Relaxed structures from a DFT study of an ordered monolayer of the thiol C12H23F3S (R-SH → RS* + ½ H2, R = 12,12,12-trifluorododecyl) on bare Ta(110)

They can include metastable forms, forms that only their symmetry keeps from distorting, and reference structures, such as a clean host or a free molecule. Many lattices were held, and may come from another functional. Learned potentials proposed many of the starting structures, and made any amorphous part.

A slab (12 C, 3 F, 22 H, 1 S and 12 Ta atoms), relaxed in rev-vdW-DF2 with the first 6 atoms held:
50
Lattice="4.754 2.6893 0 -3.8032 2.6893 0 0 0 42" pbc="T T F"
Ta -1.902 1.345 1
Ta 0.951 1.345 1
Ta 0 4.034 1
Ta 0 0 3.329
Ta -0.951 2.689 3.329
Ta 1.902 2.689 3.329
Ta 0.978 1.379 5.635
Ta 2.828 3.996 5.634
Ta 0 4.034 5.676
Ta 0.07 0.093 7.909
Ta -1.018 2.59 7.902
Ta 1.895 2.691 8.08
S -0.061 4.07 9.561
H -1.151 2.106 11.35
C 0.067 3.875 11.406
H 1.051 3.403 11.568
H 3.894 2.206 11.826
H -2.028 3.56 11.835
C -1.065 3.026 11.961
C -0.837 2.663 13.431
H 2.669 3.583 13.4
H 0.128 2.124 13.523
C -1.951 1.799 14.025
H -2.914 2.346 13.97
H -0.725 3.584 14.036
H 1.81 2.308 15.445
H -0.72 0.827 15.514
C -1.681 1.379 15.47
H -1.535 2.282 16.095
C 1.967 3.204 16.078
H 1.008 3.761 16.052
H 0.978 1.016 17.509
H 3.216 2.205 17.537
C 2.26 2.766 17.514
C 1.154 1.912 18.137
H 0.203 2.481 18.123
H 2.425 3.663 18.144
C 1.47 1.488 19.572
H -1.408 3.571 19.582
H 1.101 5.147 19.672
C 0.337 0.702 20.236
H -0.598 1.289 20.184
H 1.691 2.385 20.177
C 0.654 0.371 21.697
F 0.286 3.744 21.725
H -2.213 2.487 21.78
H 0.783 1.29 22.291
F 3.127 2.902 22.415
C 0.534 4.937 22.376
F 0.853 4.622 23.659

A slab (12 C, 3 F, 22 H, 1 S and 12 Ta atoms), relaxed in rev-vdW-DF2 with the first 6 atoms held:
50
Lattice="4.754 2.6893 0 -3.8032 2.6893 0 0 0 42" pbc="T T F"
Ta -1.902 1.345 1
Ta 0.951 1.345 1
Ta 0 4.034 1
Ta 0 0 3.329
Ta -0.951 2.689 3.329
Ta 1.902 2.689 3.329
Ta 0.975 1.381 5.635
Ta 2.825 3.998 5.634
Ta 0.001 4.034 5.676
Ta 0.068 0.096 7.91
Ta -1.021 2.593 7.903
Ta 1.907 2.683 8.082
S 0.067 3.982 9.56
H -1.405 2.293 11.347
C -0.157 4.041 11.406
H 2.87 2.119 11.568
H 0.258 1.965 11.844
H 0.796 4.409 11.824
C -0.572 2.689 11.962
C -1.003 2.785 13.428
H 2.508 3.702 13.396
H -1.838 3.509 13.512
H -0.599 0.725 13.969
C -1.44 1.445 14.021
H -0.179 3.206 14.038
C -1.928 1.56 15.465
H -2.774 2.276 15.507
H 1.596 2.465 15.45
H 3.238 2.204 16.049
H -1.128 2.006 16.089
C 2.39 2.918 16.077
H 0.665 1.258 17.527
C 1.886 3.051 17.515
H 1.036 3.762 17.541
C 1.457 1.725 18.145
H 2.679 3.511 18.138
H -1.492 3.708 18.124
C 0.966 1.886 19.583
H 0.089 2.562 19.601
H 4.53 2.763 19.693
H 1.746 2.389 20.181
H -2.342 2.559 20.196
C 0.599 0.559 20.251
C 0.189 0.752 21.713
H -0.663 1.444 21.798
F -0.317 4.225 21.758
H 1.017 1.182 22.299
F 1.755 3.927 22.418
C 0.736 4.853 22.396
F 4.155 2.356 23.684

A slab (12 C, 3 F, 22 H, 1 S and 12 Ta atoms), relaxed in rev-vdW-DF2 with the first 6 atoms held:
50
Lattice="4.754 2.6893 0 -3.8032 2.6893 0 0 0 42" pbc="T T F"
Ta -1.902 1.345 1
Ta 0.951 1.345 1
Ta 0 4.034 1
Ta 0 0 3.329
Ta -0.951 2.689 3.329
Ta 1.902 2.689 3.329
Ta 0.925 1.308 5.635
Ta 0.025 4.07 5.636
Ta 2.85 4.035 5.676
Ta 1.827 2.594 7.904
Ta -0.886 2.789 7.908
Ta 4.746 2.692 8.079
S 2.839 4.035 9.561
H 0.371 1.198 11.308
C 2.973 3.84 11.406
H 2.827 2.759 11.573
H -0.355 2.726 11.799
H 2.123 4.388 11.846
C -0.438 1.63 11.931
H 1.926 1.277 13.343
C -0.238 1.242 13.398
H 4.427 2.83 13.498
H 1.196 2.79 13.896
H -1.055 1.664 14.015
C 1.109 1.687 13.969
C 1.312 1.253 15.42
H -0.326 3.994 15.386
H -2.574 2.839 15.486
H 0.487 1.652 16.042
C 2.65 1.695 16.011
H 2.728 2.8 15.957
H -1.025 2.826 17.508
C -0.957 3.932 17.456
H 1.209 4.009 17.45
H 4.237 2.802 18.02
H 2.01 1.622 18.076
C 0.368 4.386 18.066
C 0.542 3.926 19.512
H 0.483 2.822 19.56
H 2.708 3.983 19.576
H -2.83 2.805 20.063
H -0.307 4.295 20.118
C 1.853 4.396 20.142
F -0.412 1.428 21.623
C 1.957 3.98 21.611
H 1.971 2.883 21.715
H 1.095 4.348 22.19
C -1.56 1.814 22.286
F -1.515 3.187 22.332
F -1.436 1.37 23.565

A slab (24 C, 6 F, 44 H, 2 S and 28 Ta atoms), relaxed in rev-vdW-DF2 with the first 14 atoms held:
104
Lattice="-9.5081 2.6893 0 -0.9508 -5.3786 0 0 0 42" pbc="T T F"
Ta -2.852 -4.034 1
Ta -9.508 -1.345 1
Ta -6.656 -1.345 1
Ta -3.803 -1.345 1
Ta -0.951 -1.345 1
Ta -7.606 1.345 1
Ta -4.754 1.345 1
Ta -7.606 -2.689 3.329
Ta -4.754 -2.689 3.329
Ta -1.902 -2.689 3.329
Ta -8.557 0 3.329
Ta -5.705 0 3.329
Ta -2.852 0 3.329
Ta 0 0 3.329
Ta -2.841 -3.999 5.608
Ta -9.519 -1.38 5.61
Ta -6.641 -1.316 5.638
Ta -4.771 1.317 5.635
Ta -3.8 -1.346 5.662
Ta -0.952 -1.346 5.697
Ta -7.61 1.344 5.663
Ta -4.839 -2.796 7.915
Ta -7.536 -2.587 7.927
Ta -8.698 -0.124 7.905
Ta -2.709 0.129 7.902
Ta -10.388 -2.674 7.971
Ta -1.975 -2.71 7.985
Ta -5.71 -0.003 8.069
S -3.83 -1.279 9.512
S -7.607 1.286 9.54
H -10.081 -2.237 10.995
H -4.745 0.81 11.099
C -3.933 -1.166 11.361
H -8.841 0.574 11.444
C -8.033 1.321 11.36
H -4.814 -1.774 11.621
C -9.44 -2.674 11.791
H -3.024 -1.655 11.75
C -4.084 0.277 11.815
H -3.109 0.796 11.755
H -8.564 -2.001 11.87
H -7.147 0.962 11.908
H -1.647 -3.461 12.736
H -6.398 -3.011 12.821
H -0.685 -0.613 12.962
C -10.23 -2.69 13.103
H -5.648 -0.166 13.231
C -4.687 0.384 13.217
C -1.115 -3.974 13.563
C -5.882 -3.547 13.644
H -9.706 -0.691 13.749
H -4.914 -3.029 13.782
H -8.696 2.189 13.902
H -4.04 -0.122 13.959
H -2.775 -1.968 14.512
H -7.476 -1.449 14.456
H -2.939 -4.496 14.606
C -1.991 -3.962 14.816
H -6.729 1.42 14.767
C -6.721 -3.424 14.914
C -2.3 -2.553 15.325
C -7.001 -1.975 15.31
H -6.043 -1.451 15.492
H -1.493 -4.538 15.621
H -1.351 -2.03 15.554
H -5.262 1.435 15.75
H -8.597 0.16 16.135
H -4.16 -3.035 16.325
H -8.862 -2.346 16.346
H -3.952 -0.52 16.298
C -7.893 -1.849 16.543
C -3.2 -2.535 16.561
C -8.141 -0.403 16.974
C -3.476 -1.128 17.093
H -7.171 0.09 17.178
H -2.517 -0.624 17.32
H -2.736 -3.144 17.361
H -7.436 -2.404 17.385
H -0.201 -0.959 17.872
H -10.013 -0.774 17.989
H -5.325 -1.613 18.118
H -5.168 0.884 18.122
C -9.036 -0.303 18.208
C -4.361 -1.117 18.34
C -9.258 1.133 18.686
C -4.616 0.293 18.876
H -8.287 1.604 18.92
H -8.596 -0.898 19.03
H -3.653 0.805 19.033
H -3.89 -1.73 19.133
F -2.271 -4.617 19.51
H -1.657 -1.909 19.691
F -7.114 -2.84 19.938
C -0.656 -1.506 19.919
H -6.414 -0.131 20.053
C -5.4 0.28 20.191
C -0.848 -0.118 20.468
H -9.751 0.572 20.739
C -6.498 -3.73 20.801
F -10.146 -2.26 20.941
H -4.894 -0.349 20.943
F -5.292 -3.165 21.123
F -1.751 -0.086 21.491
F -6.299 1.634 21.937

A slab (24 C, 6 F, 44 H, 2 S and 28 Ta atoms), relaxed in rev-vdW-DF2 with the first 14 atoms held:
104
Lattice="8.5572 8.0679 0 -3.8032 2.6893 0 0 0 42" pbc="T T F"
Ta -1.902 1.345 1
Ta 0.951 1.345 1
Ta 0 4.034 1
Ta 2.852 4.034 1
Ta 1.902 6.723 1
Ta 4.754 6.723 1
Ta 3.803 9.412 1
Ta 0 0 3.329
Ta -0.951 2.689 3.329
Ta 1.902 2.689 3.329
Ta 0.951 5.379 3.329
Ta 3.803 5.379 3.329
Ta 2.852 8.068 3.329
Ta 5.705 8.068 3.329
Ta 0.002 4.035 5.547
Ta 4.738 6.701 5.647
Ta 3.824 9.433 5.642
Ta 0.937 1.322 5.66
Ta 2.868 4.056 5.661
Ta 1.901 6.729 5.677
Ta 6.658 9.403 5.677
Ta 1.902 2.689 7.836
Ta -0.871 2.795 7.874
Ta 0.864 5.266 7.887
Ta 5.654 7.979 7.945
Ta 2.916 8.162 7.927
Ta 3.795 5.396 8.082
Ta 4.766 10.737 8.069
S -1.744 1.319 9.589
S 1.809 6.733 9.557
H 0.773 1.248 10.994
H 0.159 2.869 11.273
H 4.071 6.697 11.33
C -1.338 1.323 11.417
C 1.927 6.631 11.413
C 0.08 1.826 11.638
H 1.818 5.558 11.649
H 3.316 8.267 11.56
H 7.083 8.347 11.744
H 1.054 7.177 11.811
H -2.097 1.957 11.905
C 3.251 7.207 11.875
H -1.15 4.385 12.635
H 2.02 3.308 12.972
C 0.533 1.736 13.097
H 5.627 7.155 13.175
C 1.962 2.25 13.301
H 0.469 0.685 13.445
C 3.482 7.088 13.382
H 4.884 8.73 13.465
H -0.157 2.309 13.747
H 3.426 6.024 13.687
C 4.843 7.665 13.77
H 2.678 7.609 13.937
H 0.761 4.809 14.35
H 3.906 3.725 14.688
C -1.371 4.826 14.751
H 7.329 7.603 14.935
C 0.045 5.351 14.998
H -1.426 3.765 15.071
C 5.191 7.554 15.251
H 6.611 9.186 15.253
H 1.725 2.68 15.408
H 5.15 6.491 15.564
C 6.576 8.122 15.562
H 4.427 8.078 15.857
H 2.616 5.236 16.121
C 0.473 5.222 16.46
H 1.931 6.826 16.477
H -3.247 2.653 16.69
H 0.418 4.156 16.763
C 1.875 5.756 16.759
H -0.14 1.553 17.029
C 6.974 8.002 17.029
H -0.259 5.75 17.102
C -0.188 0.485 17.325
H 6.931 6.939 17.336
H 6.23 8.524 17.662
H 4.415 5.628 18.002
C 2.257 5.593 18.231
H 3.69 7.217 18.299
H -1.453 2.996 18.509
H 2.214 4.522 18.504
C 3.636 6.152 18.584
C 0.202 0.338 18.794
H 1.683 1.919 18.814
H 1.493 6.087 18.86
C -2.199 3.548 19.108
H 4.881 10.033 19.087
H -0.536 0.873 19.422
F 6.297 6.101 19.81
C 3.925 6.003 20.081
F 0.487 3.513 20.237
F 5.277 7.974 20.318
H 3.959 4.941 20.372
C 5.229 6.615 20.511
C -1.874 3.399 20.597
H 3.136 6.481 20.684
F -0.529 5.372 20.803
H -1.839 2.335 20.887
C -0.556 4.011 20.985
H 1.16 1.193 21.219
F 5.494 6.398 21.832
F -0.239 3.782 22.291

A slab (24 C, 6 F, 44 H, 2 S and 28 Ta atoms), relaxed in rev-vdW-DF2 with the first 14 atoms held:
104
Lattice="-9.5081 2.6893 0 -0.9508 -5.3786 0 0 0 42" pbc="T T F"
Ta -2.852 -4.034 1
Ta -9.508 -1.345 1
Ta -6.656 -1.345 1
Ta -3.803 -1.345 1
Ta -0.951 -1.345 1
Ta -7.606 1.345 1
Ta -4.754 1.345 1
Ta -7.606 -2.689 3.329
Ta -4.754 -2.689 3.329
Ta -1.902 -2.689 3.329
Ta -8.557 0 3.329
Ta -5.705 0 3.329
Ta -2.852 0 3.329
Ta 0 0 3.329
Ta -2.87 -4.064 5.611
Ta -5.718 -4.024 5.625
Ta -9.5 -1.318 5.604
Ta -3.802 -1.351 5.708
Ta -6.656 -1.332 5.662
Ta -0.957 -1.345 5.661
Ta -7.609 1.352 5.671
Ta -2.029 -2.872 7.924
Ta -10.332 -2.572 7.913
Ta -7.605 -2.643 7.893
Ta -5.757 0.079 7.927
Ta -4.842 -2.762 7.974
Ta -8.594 0.022 7.967
Ta -2.774 0.033 8.061
S -0.904 -1.39 9.508
S -4.381 -1.056 9.689
H -5.927 1.091 10.828
H -2.873 -4.764 11.156
H -6.04 -1.43 11.339
C -1.019 -1.325 11.369
C -5.119 -0.825 11.384
H -1.875 -1.978 11.608
C -5.42 0.628 11.7
H -9.601 0.899 11.749
H -1.231 -4.717 11.801
H -4.478 1.191 11.84
C -1.232 0.1 11.857
H -4.42 -1.281 12.105
H -8.055 -2.668 12.421
H -7.267 0.214 12.736
H -3.582 -3.25 12.888
C -6.321 0.758 12.93
C -7.586 -3.169 13.292
H -2.774 -0.409 13.28
C -1.828 0.165 13.266
H -6.641 -2.626 13.488
C -3.065 -3.779 13.714
H -5.855 0.255 13.801
H -2.112 -3.237 13.872
H -1.162 -0.332 13.997
H -9.273 -1.071 14.08
H -8.5 1.801 14.312
C -8.499 -3.048 14.512
H -4.686 -1.706 14.549
H -4.883 -4.221 14.793
C -8.79 -1.605 14.924
C -3.929 -3.688 14.971
H -7.834 -1.078 15.108
C -4.228 -2.25 15.399
H -7.085 1.798 15.367
H -3.278 -1.724 15.617
H -3.436 -4.225 15.805
H -0.885 -2.18 15.802
H -1.129 -4.696 15.981
C -9.67 -1.502 16.17
H -5.918 -0.164 16.247
H -6.111 -2.664 16.383
C -5.152 -2.158 16.612
C -9.928 -0.065 16.628
H -8.961 0.433 16.835
H -9.195 -2.064 16.998
C -5.429 -0.725 17.067
H -4.47 -0.206 17.258
H -4.708 -2.727 17.451
H -2.011 -0.65 17.572
H -2.284 -3.157 17.65
C -1.31 -2.681 17.869
H -7.074 1.344 18.034
H -7.267 -1.16 18.128
C -6.299 -0.661 18.322
C -1.545 -1.256 18.372
H -0.58 -0.774 18.607
H -0.86 -3.284 18.679
C -6.544 0.766 18.814
H -5.577 1.269 18.978
H -5.82 -1.245 19.131
F -4.096 -4.36 19.236
H -3.437 -1.663 19.38
C -2.445 -1.243 19.611
F -9.037 -2.33 19.778
H -8.368 0.384 19.961
C -7.355 0.792 20.112
C -2.667 0.131 20.184
H -2.016 -1.859 20.419
F -2.473 -4.687 20.678
C -8.458 -3.203 20.682
H -6.87 0.178 20.889
F -7.256 -2.642 21.027
F -3.581 0.126 21.198
F -8.292 2.198 21.794

A slab (12 C, 3 F, 22 H, 1 S and 16 Ta atoms), relaxed in rev-vdW-DF2 with the first 8 atoms held:
54
Lattice="5.7048 0 0 -1.9016 5.3786 0 0 0 42" pbc="T T F"
Ta 0.951 1.345 1
Ta 3.803 1.345 1
Ta 0 4.034 1
Ta 2.852 4.034 1
Ta 0 0 3.329
Ta 2.852 0 3.329
Ta -0.951 2.689 3.329
Ta 1.902 2.689 3.329
Ta -0.002 4.032 5.588
Ta 0.952 1.345 5.674
Ta 3.804 1.346 5.677
Ta 2.851 4.032 5.674
Ta 0.844 5.222 7.94
Ta 5.651 0.032 7.952
Ta 1.945 2.654 7.988
Ta -0.837 2.842 7.964
S 3.786 1.339 9.542
H 3.761 5.191 10.836
C 3.936 0.994 11.364
H 3.144 0.252 11.556
C 5.318 0.444 11.685
H 0.343 1.272 11.757
H 3.697 1.931 11.893
H -0.492 3.882 12.353
H 2.722 4.118 12.807
C 3.433 4.957 12.948
C -0.881 4.399 13.254
H -0.185 5.24 13.445
H 4.961 0.152 13.818
H 0.948 2.385 13.884
H 4.167 2.593 14.25
C -0.856 3.443 14.447
C 0.54 2.909 14.771
H 1.223 3.761 14.958
H -1.267 3.958 15.338
H 2.364 0.884 15.439
H -0.12 1.117 15.795
C 0.566 1.968 15.976
C 1.96 1.435 16.312
H 2.648 2.283 16.483
H 0.156 2.498 16.858
H 1.896 4.842 17.059
H -0.609 5.038 17.355
C 1.964 0.52 17.536
C 3.356 0.009 17.912
H 4.019 0.867 18.121
H 1.533 1.06 18.4
F 3.486 3.4 18.601
H 0.814 3.561 18.928
C 1.405 4.468 19.136
C 2.763 4.019 19.603
H 0.928 4.977 19.99
F 3.54 5.06 20.039
F 2.69 3.12 20.628

A slab (12 C, 3 F, 22 H, 1 S and 16 Ta atoms), relaxed in rev-vdW-DF2 with the first 8 atoms held:
54
Lattice="-5.7048 0 0 -0.9508 -5.3786 0 0 0 42" pbc="T T F"
Ta -5.705 -4.034 1
Ta -2.852 -4.034 1
Ta -3.803 -1.345 1
Ta -0.951 -1.345 1
Ta -4.754 -2.689 3.329
Ta -1.902 -2.689 3.329
Ta -2.852 0 3.329
Ta 0 0 3.329
Ta -3.811 -1.374 5.608
Ta -0.942 -1.312 5.606
Ta -5.708 -4.035 5.723
Ta -2.855 -4.034 5.668
Ta -1.723 -2.553 7.909
Ta -3.04 -0.134 7.929
Ta -4.643 -2.647 7.985
Ta -0.108 -0.047 8.006
S -2.834 -4.032 9.492
H -4.01 -1.955 10.825
C -2.936 -3.746 11.334
H -1.935 -3.374 11.607
H -5.019 -3.206 11.562
C -4.025 -2.725 11.627
H -3.101 -4.73 11.804
H -4.754 -0.172 12.269
C -3.854 -2.008 12.968
H -2.823 -1.605 13.029
H -5.883 -1.249 13.097
C -4.847 -0.856 13.136
H -0.731 -3.579 13.752
H -3.953 -2.72 13.81
C -4.642 -0.075 14.434
H -4.549 -5.081 14.471
H -1.893 -4.64 14.56
C -0.847 -4.275 14.606
H -1.478 -1.625 15.278
H -4.746 -0.762 15.297
C -0.628 -3.516 15.915
H -5.288 -3.149 15.956
H -2.631 -2.708 16.07
C -1.586 -2.341 16.116
H -6.433 -4.218 16.765
H -3.174 -5.07 16.899
C -1.373 -1.614 17.444
H -0.339 -1.223 17.495
H -3.395 -0.851 17.549
C -2.366 -0.472 17.668
H -1.461 -2.34 18.274
F -4.099 -3.122 18.445
C -3.161 -5.237 19.062
H -2.159 -4.799 19.195
F -5.456 -4.611 19.326
C -4.159 -4.152 19.356
H -2.339 -0.627 19.843
F -3.973 -3.588 20.585

A slab (12 C, 3 F, 22 H, 1 S and 16 Ta atoms), relaxed in rev-vdW-DF2 with the first 8 atoms held:
54
Lattice="3.8032 5.3786 0 -3.8032 2.6893 0 0 0 42" pbc="T T F"
Ta -1.902 1.345 1
Ta 0.951 1.345 1
Ta 0 4.034 1
Ta 2.852 4.034 1
Ta 0 0 3.329
Ta -0.951 2.689 3.329
Ta 1.902 2.689 3.329
Ta 0.951 5.379 3.329
Ta -0.948 6.725 5.569
Ta -1.89 1.359 5.665
Ta -2.853 4.031 5.686
Ta -0.008 4.02 5.665
Ta 0.953 5.383 7.858
Ta -1.823 5.487 7.905
Ta -0.074 7.957 7.929
Ta -0.95 2.689 8.057
S -2.812 4.022 9.577
H -0.546 4.863 10.941
C -2.446 3.983 11.413
H -2.173 2.935 11.621
H 2.102 3.307 11.637
C -1.324 4.96 11.725
H 0.411 1.529 11.929
H 1.177 5.69 12.474
H -0.27 3.713 13.15
C -0.668 4.747 13.089
C 0.469 5.743 13.326
H 0.059 6.774 13.316
H -1.415 4.836 13.901
H -0.749 1.126 14.04
H 1.653 4.486 14.628
C 1.224 5.508 14.632
C -1.467 1.146 14.885
H -1.899 2.167 14.893
H 0.511 5.533 15.48
H 1.089 1.987 15.707
C -0.722 0.899 16.196
H 3.562 5.279 16.163
C 0.333 1.957 16.517
H -0.142 2.959 16.526
H 2.351 6.234 17.024
H -0.938 5.459 17.411
H -2.309 3.393 17.844
C 1.028 1.707 17.855
H 1.634 3.765 18.202
C -1.717 5.446 18.195
H 0.268 1.671 18.659
F 0.974 6.289 19.02
H -0.577 4.178 19.554
C -1.071 5.164 19.553
C -0.034 6.18 19.955
F 3.249 4.747 20.1
H -1.828 5.148 20.355
F 0.567 5.86 21.138

A slab (16 Ta atoms), relaxed in rev-vdW-DF2 with the first 8 atoms held:
16
Lattice="3.8032 5.3786 0 -3.8032 2.6893 0 0 0 42" pbc="T T F"
Ta -1.902 1.345 1
Ta 0.951 1.345 1
Ta 0 4.034 1
Ta 2.852 4.034 1
Ta 0 0 3.329
Ta -0.951 2.689 3.329
Ta 1.902 2.689 3.329
Ta 0.951 5.379 3.329
Ta -2.852 4.034 5.661
Ta -0.002 4.032 5.66
Ta 2.849 4.033 5.659
Ta 1.901 6.723 5.66
Ta -0.947 2.688 7.898
Ta 1.902 2.69 7.901
Ta 0.949 5.379 7.898
Ta 3.798 5.378 7.901
